DFT-PBEsol run on orthorhombic TiHf3O8 (Cmmm) (remark: without LO-TO splitting) finished: maximum zone-center phonon frequency (no LO-TO splitting) = 801 1/cm
DFT-PBE run on monoclinic GaAl5P3As3 (Cm), on the lattice of InAl5P3As3 finished: hole eff. mass (directional harmonic avg.) = 0.235 m_e